## AgAu3Sn (C2/c), (001) surface, 9.7 Å film
DFT-HSE06 results
remark: doubtful: it includes the strain energy of another functional's geometry
γ_surf: 0.5 J m-2

## Li4BaBi2 (R-3m), (10-11) facet, 12.4 Å thick layer
PET-OMat-S+D3(BJ) (machine-learned potential) results
γ_surf: 0.6 J m-2

## KNaC2 (Pnma), (010) facet, 10.9 Å thick layer
DFT-HSE06 results
γ_surf: 0.4 J m-2

## Sc2Se (P6_3/mmc), (10-10) facet, 9.2 Å thick layer
DFT-r2SCAN results
γ_surf: 1.2 J m-2

## HfTiAuCu (P4mm), (110) facet, 6.9 Å thick layer
DFT (LDA) results
remark: doubtful: it includes the strain energy of another functional's geometry
γ_surf: 2.2 J m-2

## YNbO4 (P2/c), (010) facet, 5.4 Å thick layer
DFT-r2SCAN results
γ_surf: 1.4 J m-2

## Au4Cu (I4/mmm), (110) surface, 8.1 Å film
DFT-PBEsol results
γ_surf: 1.3 J m-2
experiment: Cu0.2Au0.8 (alloy): mean surface energy 1.14 J/m² (1123 K)

## TaNbMoCr (F-43m), (110) facet, 6.6 Å thick layer
SevenNet-l3i5 (machine-learned potential) results
γ_surf: 2.1 J m-2

## CeRuAsO (P4/nmm), (100) surface, 4.1 Å film
DFT-PBEsol results
γ_surf: 1.5 J m-2

## Sc3SeS2 (Immm), (001) facet, 16.7 Å thick layer
MS-B86bl results
remark: doubtful: it includes the strain energy of another functional's geometry
γ_surf: 1.1 J m-2

## MgHf2Ir3 (P4/mmm), (101) facet, 6.0 Å thick layer
DFT-r2SCAN results
γ_surf: 2.4 J m-2

## Ca3FeN3 (Cmcm), (001) surface, 12.4 Å film
DFT-HSE06 results
remark: doubtful: it includes the strain energy of another functional's geometry
γ_surf: 1.0 J m-2